Calculated properties

| compound | space group | measured | theory | result |
|---|---|---|---|---|
| Al₃Pt₇O₆ | P3̄m1 | - | r2SCAN | D_calc 13.59 g cm⁻³; E_hull (compound itself excluded from the hull) 28 meV atom⁻¹; DOS(EF) 0.50 per eV per atom |
| Ni₂DyB₂C | I4/mmm | - | r2SCAN | D_calc 8.11 g cm⁻³; E_hull (compound itself excluded from the hull) -38 meV atom⁻¹; DOS(EF) 0.53 per eV per atom |
| NaGe₃O | R3̄m | - | r2SCAN+rVV10 | D_calc 4.51 g cm⁻³; E_hull (compound itself excluded from the hull) 73 meV atom⁻¹; cohesion energy 4.02 eV/atom |
| NaB₁₂ | Fm3̄m | - | r2SCAN | D_calc 2.44 g cm⁻³; E_hull (compound itself excluded from the hull) 175 meV atom⁻¹; cohesion energy 5.70 eV/atom; DOS(EF) 0.39 per eV per atom |
| Ga₄In₄Tl₂Te₁₉ | P4̄ | - | r2SCAN | D_calc 5.97 g cm⁻³; E_hull (compound itself excluded from the hull) 19 meV atom⁻¹; cohesion energy 2.69 eV/atom |
| CaGa2O4 | P212121 | - | PBEsol | D_calc 5.02 g cm⁻³; E_hull (compound itself excluded from the hull) 70 meV atom⁻¹ |
| CaHgO2 | R-3m | - | r2SCAN | D_calc 6.56 g cm⁻³; E_hull (compound itself excluded from the hull) -110 meV atom⁻¹; cohesion energy 3.98 eV/atom |
| ScZrNi4B4C2 | P4mm | - | r2SCAN | D_calc 6.03 g cm⁻³; E_hull (compound itself excluded from the hull) 51 meV atom⁻¹; cohesion energy 6.21 eV/atom; DOS(EF) 0.47 per eV per atom |
| CdZn2Sb3 | Pnnm | - | r2SCAN | D_calc 6.15 g cm⁻³; E_hull (compound itself excluded from the hull) 19 meV atom⁻¹; cohesion energy 2.01 eV/atom |
| Sn₃Ca₂O₈ | C2/m | - | r2SCAN | D_calc 5.74 g cm⁻³; E_hull (compound itself excluded from the hull) 74 meV atom⁻¹; cohesion energy 5.10 eV/atom |
| In₃CuSe₅ | P1 | - | r2SCAN+rVV10 | D_calc 5.55 g cm⁻³; E_hull (compound itself excluded from the hull) 4 meV atom⁻¹; cohesion energy 3.45 eV/atom |
| SnY₂SiTe₆ | Cmc2₁ | - | r2SCAN+rVV10 | D_calc 5.20 g cm⁻³; E_hull (compound itself excluded from the hull) 51 meV atom⁻¹; cohesion energy 4.07 eV/atom |
| Be₂ZnTe₃ | Imm2 | - | r2SCAN | D_calc 5.27 g cm⁻³; E_hull (compound itself excluded from the hull) 11 meV atom⁻¹; cohesion energy 3.14 eV/atom |
| Sc3BO6 | Cmc21 | - | r2SCAN+rVV10 | D_calc 4.01 g cm⁻³; E_hull (compound itself excluded from the hull) 47 meV atom⁻¹; cohesion energy 7.18 eV/atom |
| Ge₅P₁₂Te₅ | Pm | - | r2SCAN+rVV10 | D_calc 4.36 g cm⁻³; E_hull (compound itself excluded from the hull) 39 meV atom⁻¹; cohesion energy 3.42 eV/atom; DOS(EF) 0.04 per eV per atom |
| trirutile MgBi₂O₆ | - | - | r2SCAN | D_calc 7.81 g cm⁻³; E_hull (compound itself excluded from the hull) 14 meV atom⁻¹; cohesion energy 3.98 eV/atom |
| Cs₃Ga₂As₃O₁₂ | Cm | - | r2SCAN | D_calc 4.18 g cm⁻³; E_hull (compound itself excluded from the hull) -6 meV atom⁻¹; cohesion energy 4.32 eV/atom |
| Co₂CrMgP₂ | P2₁/m | - | r2SCAN | D_calc 5.83 g cm⁻³; E_hull (compound itself excluded from the hull) 22 meV atom⁻¹; cohesion energy 4.14 eV/atom; DOS(EF) 0.39 per eV per atom |
| Tl2BaSnSe4 | P-421c | - | r2SCAN+rVV10 | D_calc 6.72 g cm⁻³; E_hull (compound itself excluded from the hull) 9 meV atom⁻¹; cohesion energy 3.62 eV/atom |
| Be₁₂SiB₆ | P1 | - | r2SCAN | D_calc 2.24 g cm⁻³; E_hull (compound itself excluded from the hull) 15 meV atom⁻¹; cohesion energy 4.64 eV/atom; DOS(EF) 0.11 per eV per atom |
| Ni₂CoMn | P4/mmm | - | r2SCAN | D_calc 8.41 g cm⁻³; E_hull (compound itself excluded from the hull) 51 meV atom⁻¹; cohesion energy 4.44 eV/atom; DOS(EF) 0.50 per eV per atom |
| ordered Cd₀.₅Zn₀.₅Sb | P2₁/c | - | r2SCAN | D_calc 6.51 g cm⁻³; E_hull (compound itself excluded from the hull) 10 meV atom⁻¹; cohesion energy 1.99 eV/atom |
| AlSr₂BaP₃ | Cmce | - | r2SCAN+rVV10 | D_calc 3.69 g cm⁻³; E_hull (compound itself excluded from the hull) 24 meV atom⁻¹; cohesion energy 4.16 eV/atom |
| rock-salt NiO | - | density = 6.67 g/cm³ (cubic, 298 K) | r2SCAN+U | D_calc 6.78 g cm⁻³; E_hull (compound itself excluded from the hull) -93 meV atom⁻¹ |
| HfGeC₆ | P6₃mc | - | r2SCAN | D_calc 3.65 g cm⁻³; E_hull (compound itself excluded from the hull) 1087 meV atom⁻¹; cohesion energy 6.18 eV/atom |
| In₂Ni₃Sb | P6/mmm | - | r2SCAN | D_calc 8.57 g cm⁻³; cohesion energy 3.72 eV/atom; DOS(EF) 0.667 per eV per atom |
| La6YS8 | Fm-3m | - | r2SCAN+rVV10 | D_calc 4.93 g cm⁻³; E_hull (compound itself excluded from the hull) 34 meV atom⁻¹; cohesion energy 6.08 eV/atom; DOS(EF) 0.40 per eV per atom |
| Hf₂MgN₃ | Immm | - | r2SCAN | D_calc 10.44 g cm⁻³; E_hull (compound itself excluded from the hull) 18 meV atom⁻¹; cohesion energy 6.56 eV/atom; DOS(EF) 0.18 per eV per atom |
| GaYNd₆ | P4/mmm | - | r2SCAN | D_calc 6.41 g cm⁻³; E_hull (compound itself excluded from the hull) 47 meV atom⁻¹; DOS(EF) 0.81 per eV per atom |
| Cd4Mn5Te9 | I-4m2 | - | r2SCAN+rVV10 | D_calc 5.32 g cm⁻³; cohesion energy 3.04 eV/atom |
| AlMgLiF₆ | P312 | - | r2SCAN | D_calc 3.26 g cm⁻³; E_hull (compound itself excluded from the hull) 10 meV atom⁻¹; cohesion energy 5.06 eV/atom |
| La7Po8 | Fm-3m | - | r2SCAN+rVV10 | D_calc 7.72 g cm⁻³; E_hull (compound itself excluded from the hull) -1 meV atom⁻¹; cohesion energy 4.79 eV/atom; DOS(EF) 0.51 per eV per atom |